First-principles data

tetragonal Sr2Cu3GaSn4 (P-4m2, no. 115) / r2SCAN meta-GGA / ratio of absorption cross-section to particle volume for a small sphere suspended in water at wavelengths of 400 to 700 nm 15 μm²/μm³ / ratio of absorption cross-section to particle volume for a small sphere suspended in water at wavelengths of 700 to 1350 nm 7.5 μm²/μm³
hexagonal ScZr5Ga3 (P63/mcm, no. 193) / r2SCAN meta-GGA / mean Bader charge on scandium atoms 1.14 e / mean Bader charge on zirconium atoms 0.79 e / mean Bader charge on gallium atoms -1.70 e
vanthoffite (Na6Mg(SO4)4) / r2SCAN meta-GGA / electron effective mass along a direction 11° from [100] 0.53 m_0 / effective electron mass m*e (⊥ to that direction) 0.54 m_0
YZrCo4 (F-43m) / r2SCAN meta-GGA / DOS at EF 0.65 per eV per atom
Tl2Ag2HfSe4 (C2/m) / r2SCAN+rVV10 / hole effective mass along [010] 0.43 m_0 / mh* (3° from a*) 0.71 m_0 / hole effective mass mh* at 3° from [001] 1.7 m_0
monoclinic CsAgVBr6 (C2, no. 5) / r2SCAN+U+rVV10 / V/N 36.0 Å3/atom
monoclinic Rb3YNp2Te6 (C2/m, no. 12) / r2SCAN+rVV10 / theoretical band gap Eg 1.20 eV
orthorhombic Ca3Ag3Zn2 (Cmcm, no. 63) / r2SCAN meta-GGA / ρλ figure of merit along the worst transport axis 33.6 ×10⁻¹⁶ Ω m²
tetragonal Fe2Pd9Sn (P4/mmm, no. 123) / r2SCAN meta-GGA / minimum iron–palladium bond distance d_min 2.72 Å / nearest-neighbour Pd–Pd distance 2.72 Å / minimum palladium–tin bond distance d_min 2.77 Å
monoclinic NaMgHgF5 (C2/c, no. 15) / r2SCAN meta-GGA / minimum magnesium–fluorine bond distance d_min 1.96 Å / minimum mercury–fluorine bond distance d_min 2.21 Å / minimum sodium–fluorine bond distance d_min 2.21 Å
monoclinic AuBiAs2 (C2/m, no. 12) / r2SCAN meta-GGA / unscreened plasma frequency 6.18 eV / √⟨v_F²⟩ 10.8 ×10⁵ m/s / λ × ρ0 14.7 ×10⁻¹⁶ Ω m² / minimum unscreened plasma frequency 5.50 eV / ħω_p (max) 7.29 eV / ρλ product along the best axis 10.3 ×10⁻¹⁶ Ω m²
Sr2Au3In (Fmmm) / r2SCAN meta-GGA / ε2^inter(0.5 eV) 53 / ε2^inter(0.75 eV) 28 / ε2^inter(1 eV) 16 / ε2^inter(1.25 eV) 12 / ε2^inter(1.5 eV) 15 / ε2^inter(2 eV) 11